monoclinic Tl2Cu(SeO4)2·6H2O (P21/c)
functional: r2SCAN+U
sizes of spin moments (with spin-orbit coupling, Cu): 0.78 μB
net spin moment (with spin-orbit coupling): 1.00 μB per formula unit